According to r2SCAN, ZrNb2C2 (R-3m) has a bulk modulus K of 227 GPa.

At the r2SCAN+rVV10 level, AgZn2GaSe4 (Cm) shows a bulk modulus K of 60 GPa.

At the r2SCAN level, FeCo₃ (Pm-3m, #221) shows a bulk modulus K of 202 GPa.

At the r2SCAN level, Sc2SiTe (R-3m) shows a bulk modulus K of 72 GPa.

At the PBEsol level, half-Heusler NbCoSb shows a bulk modulus K of 175 GPa.

According to r2SCAN, Er₂TeO₆ (P4₂/mnm, #136) has a bulk modulus K of 177 GPa.

At the r2SCAN level, ThB12 (Fm-3m) shows a bulk modulus K of 234 GPa.

According to r2SCAN+U, trirutile Cr₂TeO₆ has a bulk modulus K of 222 GPa.

According to r2SCAN, PbY₃N₂ (P6₃/mmc, #194) has a bulk modulus K of 112 GPa.

At the r2SCAN+U level, BaMn₂O₄ (Pbcn, #60) shows a bulk modulus K of 90 GPa.

At the r2SCAN+rVV10 level, Li₂PdGe (F-43m, #216) shows a bulk modulus K of 85 GPa.

At the r2SCAN level, Ag₂GeSeS₂ (Cc, #9) shows a bulk modulus K of 53 GPa.

According to r2SCAN+rVV10, TiFeCoAl (F-43m) has a bulk modulus K of 211 GPa.

At the r2SCAN level, Mg₂Ni₃Si (R-3m, #166) shows a bulk modulus K of 140 GPa.

At the r2SCAN level, Na3AlP2 (Ibam) shows a bulk modulus K of 30 GPa.

According to r2SCAN+rVV10, NaSr₂AlP₃ (C2/m, #12) has a bulk modulus K of 51 GPa.

According to r2SCAN+rVV10, skutterudite Sn₃Ir₂Te₃ (R-3, #148) has a bulk modulus K of 98 GPa.

According to r2SCAN, MgSnN2 (Pna21) has a bulk modulus K of 133 GPa.

At the r2SCAN level, AgMoO₂(AsO₄) (P2₁2₁2₁, #19) shows a bulk modulus K of 39 GPa.

According to r2SCAN+rVV10, ScIn₂S₄ (R-3m, #166) has a bulk modulus K of 36 GPa.

At the r2SCAN level, Sr₂Ag (C2/m, #12) shows a bulk modulus K of 19 GPa.

At the r2SCAN level, BaCdS₂ (Pnma, #62) shows a bulk modulus K of 32 GPa.

At the r2SCAN+rVV10 level, Rb2Ce2S5 (Cmce) shows a bulk modulus K of 46 GPa.

At the r2SCAN level, K₂MgTe₂ (Ibam, #72) shows a bulk modulus K of 18 GPa.

At the r2SCAN+rVV10 level, Ag₂SeO₄ (Fddd, #70) shows a bulk modulus K of 72 GPa.

At the r2SCAN level, HfNbP (P-62m) shows a bulk modulus K of 185 GPa.

At the PBEsol level, Pr₅Si₄ (P4₁2₁2, #92) shows a bulk modulus K of 67 GPa.

At the r2SCAN level, NiRhGe4 (P4/mmm) shows a bulk modulus K of 130 GPa.

At the r2SCAN+U level, Bi₂NiTcO₆ (C2/c, #15) shows a bulk modulus K of 123 GPa.

At the r2SCAN level, Pt₄Si (P4/nmm, #129) shows a bulk modulus K of 242 GPa.

At the r2SCAN level, Ti₅Os (Cmmm, #65) shows a bulk modulus K of 145 GPa.

At the r2SCAN level, BaIr₂Ga₂ (P4/nmm, #129) shows a bulk modulus K of 106 GPa.